CrVO3(PO4) (P1) was studied in r²SCAN+U, where its ΔHf equals -2.23 eV/atom.
CsCdSb (Cmcm) was studied in r²SCAN+rVV10, where its ΔHf equals -0.50 eV/atom.
Within HSEsol, K2NaAlAs2 (Ibam) is found to have a ΔHf of -0.66 eV/atom.
CoRh9 (C2/m) was studied in DFT (r2SCAN), where its ΔHf equals 0.02 eV/atom.
CrZrF6 (I4/mmm) was studied in r²SCAN+U+rVV10, where its ΔHf equals -3.48 eV/atom.
Within DFT (r2SCAN), Co3MnS4 (Pm) is found to have a ΔHf of -0.63 eV/atom.
LiBe4B3N6 (P-3m1) was studied in DFT (r2SCAN), where its ΔHf equals -0.93 eV/atom.
Pt3Sn (I4/mmm) was studied in DFT-PBE, where its ΔHf equals -0.28 eV/atom. As measured, Pt3Sn (phase not stated) has a formation enthalpy of -200 kJ/mol.
Na5TlO4 (P21212) was studied in DFT (r2SCAN), where its ΔHf equals -1.31 eV/atom.
Cu2Mn2OSe2 (I4/mmm) was studied in DFT (r2SCAN), where its ΔHf equals -0.78 eV/atom.
EuInN (P4/nmm) was studied in DFT (r2SCAN), where its ΔHf equals -0.78 eV/atom.
CaCu5As3 (Cmcm) was studied in r²SCAN+rVV10, where its ΔHf equals -0.31 eV/atom.
Within DFT (r2SCAN), LaAu2Sn (P63/mmc) is found to have a ΔHf of -0.78 eV/atom.
Sr2MgP2 (Pnma) was studied in r²SCAN+rVV10, where its ΔHf equals -1.23 eV/atom.
CoBO3 (P63/m) was studied in r²SCAN+U, where its ΔHf equals -1.80 eV/atom.
RbEuAu3 (Imm2) was studied in DFT (r2SCAN), where its ΔHf equals -0.47 eV/atom.